First-principles data

A15 Mo3Al by r2SCAN+SOC -> density of states within about 0.4 eV of the Fermi level 0.419 states/eV per atom
ZrFe4Co (#160) by r2SCAN meta-GGA -> density of states within about 0.4 eV of the Fermi level 0.651 states/eV per atom, spin polarisation near the Fermi level -42.85 %, highest zone-centre vibration of the computed cell 394.6 cm⁻¹, largest spin moment on one atom 3.113 μB, energy of mixing from ZrCo5 and ZrFe5 in the F-43m structure -30.01 meV/atom
SrMg2InSn (#42) by rMS-RPBEl -> density of states within about 0.4 eV of the Fermi level 0.298 states/eV per atom
FeRh2In (R-3m), +1% biaxial strain in the (0001) plane by r2SCAN meta-GGA (remark: not the ground state) -> density of states within about 0.4 eV of the Fermi level 0.600 states/eV per atom, highest zone-centre vibration of the computed cell 210.6 cm⁻¹, largest spin moment on one atom 3.564 μB, energy relative to the unstrained cell 3.076 meV/atom, mean in-plane stress, positive in tension 3.270 GPa
Zr8CuAgGa2 (P422) by HSE06 hybrid DFT -> density of states within about 0.4 eV of the Fermi level 0.754 states/eV per atom, highest zone-centre vibration of the computed cell 284.8 cm⁻¹, energy of mixing from Zr4CuGa and Zr4AgGa in the I422 structure 1.224 meV/atom
TiRhCo2 (P4/mmm) by GGA-PBEsol -> density of states within about 0.4 eV of the Fermi level 1.283 states/eV per atom
Cu2InAuSn2 (#115) by DFT-LDA -> density of states within about 0.4 eV of the Fermi level 0.330 states/eV per atom
Mg2RhAlIn2 (C2/m) by DFT-LDA -> density of states within about 0.4 eV of the Fermi level 0.376 states/eV per atom
Sn2GeSi9 (#156), -1.2% [0001] uniaxial strain by LAK -> density of states within about 0.4 eV of the Fermi level 0.074 states/eV per atom, energy relative to the unstrained cell 2.006 meV/atom, uniaxial stress, positive in tension -2.310 GPa
Sr2Au2BiSb (#115) by AM05 -> density of states within about 0.4 eV of the Fermi level 0.135 states/eV per atom
Ta4Rh3Au5 (#8) by r2SCAN meta-GGA -> density of states within about 0.4 eV of the Fermi level 0.636 states/eV per atom, highest zone-centre vibration of the computed cell 196.1 cm⁻¹, energy of mixing from TaRh2 and TaAu2 in the Cmcm structure 21.73 meV/atom
CaY2Cu2Au (#107) by HSE06 hybrid DFT -> density of states within about 0.4 eV of the Fermi level 0.529 states/eV per atom
Mn6SSe2Te3 (#6), keeping the Mg6SSe2Te3 lattice by BEEF-vdW -> density of states within about 0.4 eV of the Fermi level 0.471 states/eV per atom, spin polarisation near the Fermi level -75.45 %, largest spin moment on one atom 4.417 μB
Ta9Sn2Pb (#12) by HSE06 hybrid DFT -> density of states within about 0.4 eV of the Fermi level 0.579 states/eV per atom
La2YFe3Si6 (C2/m), +1.12% shear strain between [100] and [010] by DFT-LDA -> density of states within about 0.4 eV of the Fermi level 0.752 states/eV per atom
Sc2PdZn (#71) by r2SCAN meta-GGA -> density of states within about 0.4 eV of the Fermi level 0.630 states/eV per atom
Pt5S3Se5Te2 (P3m1) by HSEsol -> density of states within about 0.4 eV of the Fermi level 0.154 states/eV per atom
GaAl6N3As4 (#12) by GGA-PBEsol -> density of states within about 0.4 eV of the Fermi level 0.208 states/eV per atom
Zr8Se3S (Imm2) by r2SCAN meta-GGA -> density of states within about 0.4 eV of the Fermi level 0.554 states/eV per atom, highest zone-centre vibration of the computed cell 281.1 cm⁻¹, energy of mixing from Zr2S and Zr2Se in the P63/mmc structure 6.281 meV/atom
HfZr5Al3N3 (Cm) by GAM -> density of states within about 0.4 eV of the Fermi level 0.386 states/eV per atom
Pd2Ni2GeSi (#99) by optB88-vdW -> density of states within about 0.4 eV of the Fermi level 0.212 states/eV per atom
TiV5Al2C4 (#156) by r2SCAN+rVV10 -> density of states within about 0.4 eV of the Fermi level 0.424 states/eV per atom
In6N2P2SbAs (#1) by mTASK -> density of states within about 0.4 eV of the Fermi level 0.036 states/eV per atom
Ru4NiPt3P4 (#215) by WC (remark: doubtful) -> density of states within about 0.4 eV of the Fermi level 0.519 states/eV per atom